Calculated properties

Calculations on an extra Cl atom in amorphous Ti37Al27C36 (mean over cells, at the most stable site) with r²SCAN (remark: a most stable site has a host atom moved to another place, and a lower one may have been missed; a learned potential made the glass) yield a coordination number of Cl of 4.7.